monoclinic Li$_{4}$Ni$_{3}$Fe$_{3}$Sn$_{2}$O$_{16}$(0 1 0) in Cm | r2SCAN+U (remark: with the NH3 split) | adsorption energy of NH3 on a metal or metalloid ion: -2.39 eV
orthorhombic RhInSb in Cmce | r2SCAN+rVV10 | net moment: 0.00 μB per atom
monoclinic Bi$_{3}$InS$_{6}$ in P2$_{1}$/m | HSE06 hybrid DFT | calculated least direct gap: 1.78 eV | calculated band gap with spin-orbit coupling: 1.37 eV
monoclinic Zn$_{3}$Mo$_{2}$O$_{9}$ in P2$_{1}$/m | r2SCAN meta-GGA | shear modulus: 28 GPa | Young's modulus: 71 GPa
orthorhombic TbCuZn$_{2}$ in Cmcm | r2SCAN meta-GGA (remark: 4f moments left out) | net moment: 0.00 μB per atom
Sr(OH)I in Pnma, (101) surface | r2SCAN meta-GGA | ionization potential: 5.63 eV
hexagonal K$_{2}$Ca$_{2}$Si$_{2}$O$_{7}$ in P6$_{3}$/mcm | HSE06 hybrid DFT | calculated band gap: 4.55 eV
cubic Li$_{3}$Pd in Fm-3m | r2SCAN meta-GGA | shear modulus: 14 GPa | Young's modulus: 37 GPa
orthorhombic SrTi$_{2}$O$_{5}$(1 1 3) in Cmcm | r2SCAN meta-GGA | surface energy: 0.79 J/m²
tetragonal NdCoAsH(1 0 2) in P4/nmm | r2SCAN meta-GGA | surface energy: 1.08 J/m²
CdSiAsP in I212121, neutral Cd vacancy | r2SCAN+rVV10 | change of the net moment by a vacancy: 0.81 μB
rhombohedral Lu$_{15}$Bi$_{16}$TaO$_{48}$ in R3 | HSE06 hybrid DFT | calculated band gap: 0.00 eV
SrZn2As2 in Pnma, (102) surface | r2SCAN meta-GGA | surface energy: 0.66 J/m²
triclinic Zn$_{8}$Ti$_{7}$OsN$_{16}$ in P1 | r2SCANh | net moment: 0.00 μB per atom
trigonal Bi$_{3}$AuSe$_{2}$ in P-3m1, neutral missing Se atom (v$_\text{Se}$), Se-rich | r2SCAN meta-GGA | defect formation energy: 0.81 eV
hexagonal HgP$_{2}$ in P6$_{3}$/mmc | r2SCAN, over all directions | mean electron mass: 0.23 electron masses
rhombohedral Ba$_{9}$Sc$_{2}$Si$_{6}$O$_{24}$(01-12) in R-3 | r2SCAN meta-GGA (remark: perhaps lowered by a distortion) | surface energy: 1.10 J/m²
Zr2CdN in P63/mmc | r2SCAN meta-GGA | net moment: 0.00 μB per atom
BaAgO2 in P4/mmm | r2SCAN meta-GGA | shear modulus: 51 GPa | Young's modulus: 129 GPa
tetragonal thulium cobalt silicide TmCo₂Si₂ in No. 139 | r2SCAN meta-GGA (remark: 4f moments left out) | net moment: 0.00 μB per atom
Sn5Te6 in C2/m, (10-1) surface | r2SCAN meta-GGA | work function: 4.73 eV
Bi2TeS2 in Pnma | HSE06 hybrid DFT | calculated band gap: 1.54 eV
triclinic Sr$_{13}$Ir$_{2}$(0 1 -1) in P-1 | r2SCAN meta-GGA | surface energy: 0.37 J/m²
rhombohedral Cs$_{6}$SBr$_{4}$ in R-3c | r2SCAN+rVV10 | density: 3.89 g/cm³ | energy above competing phases: 66 meV/atom | cohesive energy: 3.02 eV/atom